Formula  Space group  Case  Theory  Remark  Valence band maximum below the vacuum level [eV]
monoclinic Ca2CrSbO6 (001) surface  No. 14  2 O termination above CrSb, from the bulk band edges  HSE06  -  6.44
monoclinic MgGa2V3O8 (100) surface  No. 12  V2O4 termination above Ga, from the bulk band edges  r2SCAN  -  4.25
trigonal BiRuSbO6 (0001) surface  No. 163  half a layer of Bi termination above 3 O, from the bulk band edges  HSE06  -  5.03
β-CuB4O7 (010) surface  -  O termination above 2 B (out of B2O4), Cu, 4 O (out of B2O4) and 2 O, from the bulk band edges  r2SCAN  -  6.54
monoclinic CuAlSeS (110) surface  No. 9  S termination above Al, S and Al, from the bulk band edges  HSE06  -  6.17
orthorhombic CaFe4O6 (001) surface  No. 63  O termination above Fe, from the bulk band edges  r2SCAN+U  -  5.29
tetragonal ZnBeSe2 (001) surface  No. 115  half a layer of Zn termination above Se, from the bulk band edges  HSE06  -  5.66
tetragonal Al2WO6 (001) surface  No. 136  AlO2 termination above WO2, from the bulk band edges  HSE06  -  6.34
orthorhombic MgTe2O5 (110) surface  No. 60  O termination above Mg, from the bulk band edges  r2SCAN  -  6.10
monoclinic Ba2ErCl7 (102) surface  No. 14  2 Cl termination above Cl, from the bulk band edges  r2SCAN+rVV10  4f levels left out  7.66
trigonal SrCu2GeS4 (10-10) surface  No. 154  half a layer of S termination above S and Cu, from the bulk band edges  r2SCAN  -  5.03
orthorhombic SrMgGe (100) surface  No. 62  Sr termination above Mg, from the bulk band edges  r2SCAN  -  1.85
PtOF2  Pca21  (010) surface, ending in F over F and Pt, from the bulk band edges  r2SCAN+rVV10  -  9.29
monoclinic AgGaTeSe (11-1) surface  No. 9  Ag termination above Se, from the bulk band edges  HSE06  -  5.63
triclinic Sm(NH2SO3)3·2H2O (01-1) surface  No. 2  O (out of HO) termination above H, H (out of HO) and O, from the bulk band edges  r2SCAN+rVV10  4f levels left out  8.10
rock-salt SrTe (210) surface  No. 225  half a layer of SrTe termination above SrTe, from the bulk band edges  r2SCAN+rVV10  -  4.72
orthorhombic BaLaAgTe2S (100) surface  No. 63  BaLaAgTe2S termination above BaLaAgTe2S, from the bulk band edges  r2SCAN+rVV10  -  4.64
AgCuCdGeSe4  I-4  (103) surface, ending in Ag over Se, from the bulk band edges  r2SCAN+rVV10  -  5.18
spinel Cu2GeO4 (001) surface  -  half a layer of Cu termination above 2 O, from the bulk band edges  r2SCAN  -  8.55
Sc4SeS5  C2/m  (201) surface, ending in half a plane of Se over S, from the bulk band edges  HSE06  -  6.66
tetragonal BaHo2PdO5 (100) surface  No. 127  Ho termination above 2 O, from the bulk band edges  r2SCAN  4f levels left out  3.09
tetragonal BaGe2P2 (001) surface  No. 105  half a layer of Ba termination above Ba and 2 Ge, from the bulk band edges  HSE06  -  2.61
SrSiO3  P212121  (010) surface, ending in O over O, from the bulk band edges  r2SCAN  -  8.04
monoclinic C16H12CdCl2N4O2 (10-1) surface  No. 15  H termination above H (out of CH), half a layer of C, C (out of CH), H (out of CH), half a layer of C, C (out of CH), H and C, from the bulk band edges  r2SCAN+rVV10  -  5.52